- bilayer of boron phosphide on WSSe (Se-W-S from the bottom) midway between AbA Ba and AbA Cb stacking, bottom-up stacking notation, uppercase anions, strained into a commensurate 1×1 cell: HSE06-D3(BJ) on r²SCAN+rVV10 geometries (remark: not checked against measurements; sensitive to the layer spacing, which this method didn't relax) ΔE relative to AbA Ba stacking -5.52 meV per unit cell